compound, space group, theory, p-type Fermi surface complexity factor calculated with the HSE06 hybrid functional, smallest principal hole effective mass (HSE06) [m_0], minimum vertical separation between the two highest valence bands near the VBM (HSE06) [eV], assured HSE06 complexity factor for holes, assured hole density-of-states effective mass (HSE06) [m_0]
tetragonal Sr3Cd2Sb2F4, I4/mmm, DFT-HSE06, 3.5, 0.24, 0.40, 3.5, 0.83